Computed values

When an ordered monolayer of the carboxylic acid C13H10O2 (R-COOH → RCOO* + H*, R = biphenyl-4-yl, H* on a surface anion) on adsorbate-free Cu2O(111) (4.84 molecules/nm², 3 per cell) is calculated with rev-vdW-DF2 (remark: a non-stoichiometric surface may be more stable; not every molecule is bonded to the surface; protons moved, so the layer isn't quite the equation's product; includes a rearrangement of the surface), the mean number of adsorbate–substrate bonds is 0.67 per molecule and the average length of the bonds between the molecule's oxygen and surface copper is 1.89 angstrom.
When gaseous Mo(allyl)(CO)2 (name: (allyl)dicarbonylmolybdenum) is calculated with r2SCAN-D4//ωB97X-D3(BJ) (remark: a ground state's spin is unsure), the electronic spin-state splitting E_quartet − E_doublet is 0.22 eV.
When nitrogen-doped polar orthorhombic HfO2 (space group Pca2_1), N on 9.38% of anion sites, compensating V_O on 4.69% of O sites (fully relaxed Hf32O55N6 supercell) is calculated with r2SCAN+rVV10, the average Bader charge of Hf is 2.69 e, the average Bader charge of O is -1.37 e and the average Bader charge of N is -1.78 e.
When initially unpassivated aluminum (111) surface with chlorine adsorbed to an areal density of 4.8 atoms/nm² (periodic surface cell, 0.83 nm² in area) is calculated with r2SCAN+rVV10 (remark: a rebuilt layer, which a real surface needn't reach), the number of severed backbonds in the slab cell is 9.
We ran rev-vdW-DF2//r2SCAN+rVV10 on the reaction O-H* + Ru(dmpd)2 → O-Ru(dmpd)* + Hdmpd (Ru(dmpd)2 = bis(2,4-dimethylpentadienyl)ruthenium) at a full inhibitor layer of acetic acid (bound by AcOH + OH* → C2H3O2* + H2O; 0.7 per nm²) on methylated a-SiO2 (SiOCH model) with 2.8 Si-CH3 and 1.4 OH per nm² (1.45 nm² of surface per supercell) (remark: not checked against measurements; one patch of a glass that a learned potential made; the slab may have a lower form) and found that its reaction energy from the separated reactants to the adsorbed products is 1.70 eV and its net reaction energy with reactants and products at infinite separation is 1.61 eV.
We ran r2SCAN on C at the Σ5 (210)[001] symmetric tilt grain boundary in bcc Mo (one solute atom per 0.89 nm²) (remark: only its sign was checked against measurements) and found that its Rice-Wang ΔW_sep per solute, most favorable free-surface site on either side of the fracture (< 0 embrittling) is -0.20 eV and its change in work of separation per unit area (solute at its most stable site on either fracture surface) is -0.04 J m⁻².
We ran transition-state theory on r2SCAN+rVV10 on the reaction RuCp2 → C10H9Ru* + H* (by C-H scission; RuCp2 = bis(cyclopentadienyl)ruthenium) at a full inhibitor layer of 3-hexyne (bound by hexyne → C6H9* + ½ H2; 2.7 per nm²), less one molecule per cell, on bare copper(111) (surface cell area 1.48 nm², p = 10 Pa) (remark: not checked against measurements; an unconfirmed saddle; assumes that the H is carried off; the inhibitors move aside, over an unknown barrier; with estimated vibrations) and found that its log10 of the net rate per site in s⁻¹ at 150 °C, ignoring competing reactions is -4.0, its log10 of the net rate per site in s⁻¹ at 250 °C, ignoring competing reactions is -3.2 and its log10 of the net rate per site in s⁻¹ at 350 °C, ignoring competing reactions is -2.6.
When an O atom (bonded to 1 H at 0.97 Å and 2 Al at 1.76 to 1.96 Å; 2.1 Å into the amorphous Al2O3 from the interface) in a stack of single-layer MoS2 with an amorphous Al2O3 overlayer is calculated with PBEsol ΔSCF on HSE06+D3(BJ) geometries (remark: atoms' shifts narrowly missed their lab check; one small model of the interface), the ΔEB(O 1s) referenced to the average line position inside the a-Al2O3 layer is 0.92 eV, the initial-state contribution to the O 1s core-level shift relative to the mean line inside the amorphous Al2O3 is 0.51 eV and the final-state part of the O 1s CLS (vs. a-Al2O3 interior mean) is 0.41 eV.
We ran HSE06 ΔSCF on r2SCAN geometries on B on C's site next to interstitial C in 4H-SiC [P63mc] (4H polytype, charge -1, on the C site with 4 Si at 1.89 Å, atom: Si with 3 C at 1.86 to 1.89 Å and 1 B at 1.89 Å, 1.9 Å from the defect) (remark: such values missed their lab check; the frozen core may make Si's shifts 10 to 20% too large) and found that its Si 2p core-level shift relative to the same site in the perfect crystal is -1.38 eV and its Si 2p core-level shift with respect to the site-averaged pristine bulk value is -1.36 eV.
When the protolysis reaction IrF6(g) + (CH3)3CNH2(g) → Ir((CH3)3CNH)F5(g) + HF(g) is calculated with ωB97M-V//ωB97X-D3(BJ), the Eckart tunneling factor at the highest transition state (100 °C, quartet path) is 1, the Eckart tunneling factor at the highest transition state (200 °C, quartet path) is 1, the Eckart tunneling factor at the highest transition state (300 °C, quartet path) is 1 and the Eckart tunneling factor at the highest transition state (400 °C, quartet path) is 1.
When an isolated Cl⁰–Os⁰ atom pair (pair energy minus the sum of the isolated-atom energies, lowest state found) is calculated with scalar-relativistic LDA (remark: not checked against measurements; lacks spin-orbit coupling, which matters here), the V(r = 1 Å) is 126.4 eV, the V(r = 1.1 Å) is 77.35 eV, the V(r = 1.2 Å) is 46.63 eV, the V(r = 1.3 Å) is 27.39 eV, the V(r = 1.4 Å) is 15.18 eV and the V(r = 1.5 Å) is 7.430 eV.
We ran rev-vdW-DF2//r2SCAN+rVV10 on the reaction In* + iPrOH(g) → In(OiPr)* + H* (on O) at a top In atom (originally bonded to 5 O) on bare bixbyite In2O3(111) (1.78 nm² cell) (remark: not checked against measurements; a state may be metastable) and found that its energy change on ligand uptake is -0.58 eV.
We ran r2SCAN with semicore states on an O atom (bonded to 3 Ga at 1.85 to 2.04 Å) in amorphous 2:2:1 indium-gallium-zinc oxide (quenched sample no. 6, free of defects) (remark: such values missed their lab check; a learned potential made the glass; the sign means little, as η is near 1) and found that its ¹⁷O quadrupolar coupling constant C_Q is 5.16 MHz.
We ran HSE06 on r2SCAN geometries on a Ga atom (bonded to 5 O; 3.94 Å from the defect) at an O vacancy (charge 0; the missing O was bonded to 3 In and 1 Zn; nearest metals Zn at 1.8 Å, In at 1.9 Å, In at 2.1 Å, In at 2.2 Å and In at 3.6 Å) in amorphous 2:1:1 indium-gallium-zinc oxide (remark: such values missed their lab check; a learned potential made the glass; includes a lasting rearrangement of the glass) and found that its gallium-71 quadrupolar coupling C_Q is 12.6 MHz.
We ran HISS on an arsenic atom occupying a nitrogen lattice site (As_{N}) in β-silicon nitride [P6_3/m, No. 176] (N site, CN = 3 (Si), d_avg = 1.74 Å, M = 0 μB (q = 0), 1 μB (q = -1)) (remark: one charge is never the lowest (negative U)) and found that its ΔQ in the one-dimensional configuration coordinate diagram (0/-1) is 2.62 amu^½ Å and its maximum ionic displacement between the 0 and -1 charge states is 0.26 angstrom.
When scission of surface-bound P2 to 2 surface-bound P atoms on the Ni/Si termination of NiSi(111) is calculated with r2SCAN+rVV10//rev-vdW-DF2 (remark: the same calculation in rev-vdW-DF2 missed its lab check), the activation energy from the adsorbed reactant is 0.41 eV.